Calculations on PuOs2Si2 (No. 139) with r2SCAN yield an electrons per atom (filled shells, Pu 6d) of 2.5, a band centre from the Fermi level (filled shells, Pu 6d) of -3.48 eV, an electrons per atom (filled shells, Pu 5f) of 5.3, a band centre from the Fermi level (filled shells, Pu 5f) of -0.81 eV, an electrons per atom (filled shells, Os 5d) of 7.1 and a band centre from the Fermi level (filled shells, Os 5d) of -2.66 eV.